Simulation summary

[PET-OMat-S (machine-learned potential)] Cr3MnO8 (space group Cm): bulk modulus K = 131 GPa